{"compound": "MgZrNi2", "space_group": "P4/mmm", "method": "DFT (r2SCAN)", "Zr quadrupolar coupling magnitude [MHz]": 1.79, "Zr NQR frequency ν_NQR (highest line) [MHz]": 0.537, "V_zz(Ni) [×10²¹ V/m²]": -1.61, "asymmetry parameter of the electric field gradient at Ni": 0.00, "Ni quadrupolar coupling magnitude [MHz]": 6.30, "Ni NQR frequency ν_NQR (highest line) [MHz]": 3.15}
{"compound": "CuCd2(PO4)2", "space_group": "P-1, No. 2", "method": "r2SCAN+U", "shortest P–O bond length [Å]": 1.53, "shortest Cu–O bond length [Å]": 1.93, "shortest Cd–O bond length [Å]": 2.25}
{"compound": "Ag2CrV2S6", "space_group": "C2/m, No. 12", "method": "DFT (r2SCAN)", "density-of-states mass of conduction electrons [m₀]": 3.9, "effective density of states for electrons at T = 300 K [cm⁻³]": 1.9e+20, "energy distance to the next-lowest conduction band with the same spin orientation [eV]": 0.06, "hole effective mass [m₀]": 2.1, "valence-band density-of-states effective mass [m₀]": 3.8, "effective density of states in the valence band at 300 K [cm⁻³]": 1.9e+20}
{"compound": "CuTaS2", "space_group": "P63/mmc", "method": "DFT (r2SCAN)", "average Bader volume per Cu atom [Å^3]": 17.8, "average Bader volume per Ta atom [Å^3]": 13.2, "average Bader volume per S atom [Å^3]": 19.9}
{"compound": "Rh4Ga3Ge", "space_group": "P4/mmm, No. 123", "method": "DFT (r2SCAN)", "E_form [eV per atom]": -0.61}
{"compound": "La8PtP3Te4", "space_group": "R-3m, No. 166", "method": "r2SCAN+rVV10", "shortest La–Pt bond length [Å]": 2.99, "shortest La–P bond length [Å]": 3.00, "shortest La–Te bond length [Å]": 3.27}
{"compound": "BaIn4F12", "space_group": "Im-3m, No. 229", "method": "DFT (r2SCAN)", "asymmetry parameter of the electric field gradient at F": 0.21}
{"compound": "Fe2Pd4Pt3", "space_group": "C2/m", "method": "DFT (r2SCAN)", "remark": "metallic, and in good metals electrons carry most of the heat", "Pugh's ratio B/G": 3.08, "compressional wave velocity [km s⁻¹]": 4.60, "transverse speed of sound [km s⁻¹]": 2.19, "mean sound speed [km s⁻¹]": 2.46, "Debye temperature [K]": 300, "lower limit of lattice thermal conductivity [W m-1 K-1]": 0.84}
{"compound": "MgFe3O(PO4)3", "space_group": "P21/m", "method": "r2SCAN+U", "magnetic moment per atom [μ_B/atom]": 0.25}
{"compound": "Y2IrAu", "space_group": "P4/mmm", "system": "193Ir Mössbauer spectrum", "method": "DFT (r2SCAN)", "isomeric shift of iridium referred to Ir metal [mm/s]": 1.62}
{"compound": "Pd5Ge2", "space_group": "C2/c, No. 15", "method": "DFT (r2SCAN)", "density of electronic states at ε_F [per eV per atom]": 0.30}
{"compound": "Ca2MgBiSb", "space_group": "Cmc21", "method": "r2SCAN + SOC", "valence-band spin splitting [meV]": 11, "coefficient α of the SOC-induced valence-band spin splitting [eV Å]": 0.32, "conduction-band spin splitting [meV]": 0.00, "conduction-band spin-splitting constant α [eV Å]": 0.12}
{"compound": "Tl2CeNp2S6", "space_group": "C2/m", "method": "r2SCAN+rVV10", "average Bader volume per Tl atom [Å^3]": 32.1, "average Bader volume per Ce atom [Å^3]": 19.2, "average Bader volume per Np atom [Å^3]": 20.5, "average Bader volume per S atom [Å^3]": 31.1}
{"compound": "CoRu", "space_group": "Pmma", "method": "DFT (r2SCAN)", "shortest Co–Co distance [Å]": 2.53, "shortest Co–Ru bond length [Å]": 2.54}
{"compound": "ScPt2", "space_group": "C2/m", "method": "DFT (r2SCAN)", "resistivity–mean free path product along the worst axis [×10⁻¹⁶ Ω m²]": 17.5}
{"compound": "NbP2S8", "space_group": "P-4n2, No. 118", "method": "DFT (r2SCAN)", "stiffness matrix element C11 [GPa]": 49.7, "stiffness matrix element C12 [GPa]": 13.8, "stiffness matrix element C13 [GPa]": 8.6, "stiffness matrix element C33 [GPa]": 11.3, "stiffness matrix element C44 [GPa]": 3.6, "stiffness matrix element C66 [GPa]": 12.2}
{"compound": "AgNbF6", "space_group": "P42/mcm", "method": "DFT (r2SCAN)", "average Ag Bader charge [e]": 0.88, "average Nb Bader charge [e]": 3.16, "average F Bader charge [e]": -0.67}
{"compound": "RbNpTiO5", "space_group": "C2/c, No. 15", "method": "DFT (r2SCAN)", "computed VBM–CBM gap [eV]": 0.83}
{"compound": "Cs2TaClF6", "space_group": "C2/m, No. 12", "method": "DFT (r2SCAN)", "energy separation between the two highest valence bands [eV]": 0.16}
{"compound": "CaZn2Ga", "space_group": "Amm2, No. 38", "method": "DFT (r2SCAN)", "λ_dip (reflectance) [nm]": 570, "reflectance at the dip [%]": 60}
{"compound": "Cs2PtSe2", "space_group": "Immm, No. 71", "method": "r2SCAN+rVV10", "mean atomic volume [A^3/atom]": 31.5}
{"compound": "C16H16", "space_group": "P-4n2, No. 118", "method": "r2SCAN+rVV10", "m_n* parallel to the (001) plane [m₀]": 1.3, "effective electron mass in the c direction [m₀]": 1.2}
{"compound": "La5CoSb2", "space_group": "Pbam", "method": "r2SCAN+rVV10", "DOS at E_F with SOC [per eV per atom]": 0.73}
{"compound": "La14Ru3Pt6", "space_group": "P3m1, No. 156", "method": "DFT (r2SCAN)", "shortest La–Ru bond length [Å]": 2.62, "shortest La–Pt bond length [Å]": 2.86}